When a C atom (in C6H19GaN3; bonded to 3 H and N; C-N 1.44 Å; one of 4 alike) of reacted Ga(NMe2)3 (turned into C6H19GaN3 (with H from the slab, on O)) on α-cristobalite SiO2(101) with 4.9 single silanols per nm² (coverage 0.61 per nm²) is calculated with r2SCAN ΔSCF on r2SCAN+rVV10 geometries (remark: not checked against measurements; other products may be lower), the core-level C 1s binding-energy shift (relative to C bonded to 3 H and N in gaseous Ga(NMe2)3) is 0.30 eV, the initial-state part of the C 1s shift (relative to C bonded to 3 H and N in gaseous Ga(NMe2)3) is 0.80 eV and the final-state (screening) part of the C 1s shift (relative to C bonded to 3 H and N in gaseous Ga(NMe2)3) is -0.50 eV.
When a C atom (bonded to H, N and C, and to Hf of the surface) of intact adsorbed pyrrole on hydroxylated monoclinic HfO2(-111), with 2.3 terminal OH and 2.3 bridging OH per nm² (coverage 0.76 per nm²) is calculated with PBEsol ΔSCF on r2SCAN+rVV10 geometries (remark: not checked against measurements), the core-level C 1s binding-energy shift (relative to C bonded to H, N and C in gaseous pyrrole) is -0.64 eV.
When a C atom (in C2H5; bonded to 2 H and C, and to Si of the surface) of reacted C2H4 (turned into C2H5 (with H from the slab, on Si)) on Si(111), with one H on each top Si atom (coverage 0.87 per nm²) is calculated with r2SCAN ΔSCF on r2SCAN+rVV10 geometries (remark: not checked against measurements; other products may be lower), the ΔBE(C 1s) vs. C bonded to 2 H and C in C2H4(g) is -2.05 eV, the ΔBE_initial-state(C 1s) vs. C bonded to 2 H and C in C2H4(g) is 0.29 eV and the final-state contribution to the C 1s core-level shift relative to C bonded to 2 H and C in gas-phase C2H4 is -2.34 eV.
We ran RPBE ΔSCF on r2SCAN+rVV10 geometries on a C atom (bonded to 2 F and C, and to 2 Mo of the surface) of intact adsorbed hexafluorobutadiene on pristine Mo(110) (coverage 0.89 per nm²) (remark: not checked against measurements; at best metastable, as a reacted form is lower) and found that its C 1s core-level shift relative to C bonded to 2 F and one C in gas-phase C4F6 after adding the work function of the adsorbate-free surface is -3.55 eV.
When a C atom (in C6H6N; bonded to N and 2 C) of the adsorbed product of the step OH* + aniline → NHPh* + H2O on hydroxylated α-Al2O3(0001) surface with 15.3 bridging OH groups per nm² (coverage 0.73 per nm²) is calculated with HSE06 ΔSCF on r2SCAN+rVV10 geometries (remark: not checked against measurements; the product may have lower forms), the C 1s binding energy shift vs. C bound to N and 2 C in gaseous aniline is -1.69 eV.
When a C atom (in C14H17Ru; bonded to 3 C and Ru; one of 2 alike) of the adsorbed product of the step Ru(EtCp)2 → C14H17Ru* + H* (Ru(EtCp)2 dissociates at a C-H bond of an ethyl's CH3) on Ru(0001), with a quarter layer of O in hcp hollows (2×2) (coverage 0.99 per nm²) is calculated with RPBE ΔSCF on r2SCAN+rVV10 geometries (remark: not checked against measurements; the product may have lower forms; the hole is probably overscreened in this small cell), the core-level C 1s binding-energy shift (relative to C bonded to 3 C and Ru in gaseous Ru(EtCp)2, after adding the adsorbate-free surface's work function) is -0.07 eV.
When a C atom (bonded to 3 H and N; one of 8 alike) of intact adsorbed Ti(NMe2)4 on clean MgO(100) surface (coverage 0.71 per nm²) is calculated with PBEsol ΔSCF on r2SCAN+rVV10 geometries (remark: not checked against measurements), the C 1s BE shift (ref. C bonded to 3 H and N in TDMAT gas) is -0.64 eV.
When a C atom (bonded to 3 H and C; 0.6 Å above the adsorbate-free surface's top heavy atom; one of 2 alike) of intact adsorbed AlEt3 on bare a-InGaZnO4 surface (coverage 0.86 per nm²) is calculated with PBEsol ΔSCF on r2SCAN+rVV10 geometries (remark: not checked against measurements; one small patch, and a learned potential made the glass; at best metastable, as a reacted form is lower), the EB(C 1s) − EB(C 1s of C bonded to 3 H and C in gaseous AlEt3) is -0.71 eV.